Simulation summary

Sn₃Se₂Te (space group Immm) by TPSS (remark: doubtful: it includes the strain energy of another functional's geometry) -> formation energy -0.43 eV/atom
MoPt₃SSe₄Te₃ (space group Pm) by LDA (remark: doubtful: it includes the strain energy of another functional's geometry) -> formation energy -0.12 eV/atom
RuIrPtNiAl₄ (space group Pmmm) by PBEsol -> formation energy -0.84 eV/atom
GeSb₂Se₂Te₂ (space group R3̄m) by PET-OMAD-S (machine-learned potential) -> formation energy -0.07 eV/atom
Pt2GeSi (space group P21/c) by PET-OMAD-S (machine-learned potential) -> formation energy -0.62 eV/atom
alpha-beryllium chloride (space group Ibam) by LDA (remark: doubtful: it includes the strain energy of another functional's geometry) -> formation energy -1.60 eV/atom; vs expt.: formation enthalpy -494 kJ/mol (SiS2 type)
Al₄PN₃, sheet by RPBE -> formation energy -0.42 eV/atom
GaAl₂P₃ (space group Imm2) by PET-OMAD-S+D3(BJ) (machine-learned potential) -> formation energy -0.46 eV/atom